Computed values

According to MACE-MPA-0 (machine-learned potential), InBNAs [#160] has a Hill-averaged shear modulus G_H of 23.96 GPa, a modulus of elasticity (Hill average) of 64.65 GPa, a second-order elastic constant C11 of 115.5 GPa, a second-order elastic constant C12 of 44.04 GPa, a second-order elastic constant C13 of 45.96 GPa and a second-order elastic constant C33 of 142.8 GPa.

According to MEAM (force field), Fe2Co7Ni [#156] has a Hill-averaged shear modulus G_H of 83.04 GPa, a modulus of elasticity (Hill average) of 219.3 GPa, a second-order elastic constant C11 of 312.7 GPa, a second-order elastic constant C12 of 149.9 GPa, a second-order elastic constant C13 of 137.6 GPa and a second-order elastic constant C33 of 361.6 GPa.

At the PBE level, CTiO4 [F-43m] shows a Hill-averaged shear modulus G_H of 34.38 GPa, a modulus of elasticity (Hill average) of 94.88 GPa, a second-order elastic constant C11 of 161.0 GPa, a second-order elastic constant C12 of 116.9 GPa and a second-order elastic constant C44 of 46.33 GPa.

At the PET-MAD-S 1.6 (machine-learned potential) level, C5Si7 [#8] shows a Hill-averaged shear modulus G_H of 109.2 GPa, a modulus of elasticity (Hill average) of 266.7 GPa, a Poisson's ratio (Voigt–Reuss–Hill average) of 0.221, a v_L (polycrystal) of 10.15 km s⁻¹, a transverse sound velocity v_t of the polycrystalline aggregate of 6.071 km s⁻¹ and a Debye temperature (elastic) of 873.9 K.

According to PET-OMat-S (machine-learned potential), HfZrV2O8 [Pm] has a Hill-averaged shear modulus G_H of 22.37 GPa, a modulus of elasticity (Hill average) of 60.17 GPa, a Poisson's ratio (Voigt–Reuss–Hill average) of 0.345, a v_L (polycrystal) of 5.053 km s⁻¹, a transverse sound velocity v_t of the polycrystalline aggregate of 2.460 km s⁻¹ and a Debye temperature (elastic) of 310.0 K.

At the PET-OMAD-S (machine-learned potential) level, In3GaNAs3 [Pm] shows a Hill-averaged shear modulus G_H of 30.09 GPa, a modulus of elasticity (Hill average) of 78.48 GPa, a Poisson's ratio (Voigt–Reuss–Hill average) of 0.304, an empirically predicted hardness H_V of 4.543 GPa, a v_L (polycrystal) of 4.277 km s⁻¹ and a transverse sound velocity v_t of the polycrystalline aggregate of 2.269 km s⁻¹.

At the rVV10 level, MnCoCl2Br2 [#12] (remark: not the ground state) shows a Hill-averaged shear modulus G_H of 10.95 GPa, a modulus of elasticity (Hill average) of 28.50 GPa and a highest spin moment of any atom of 4.315 μB.

According to MACE-MPA-0 (machine-learned potential), Mn2Fe3 [#69] has a Hill-averaged shear modulus G_H of 77.05 GPa, a modulus of elasticity (Hill average) of 184.7 GPa, a Poisson's ratio (Voigt–Reuss–Hill average) of 0.198, a v_L (polycrystal) of 4.985 km s⁻¹, a transverse sound velocity v_t of the polycrystalline aggregate of 3.058 km s⁻¹ and a Debye temperature (elastic) of 449.4 K.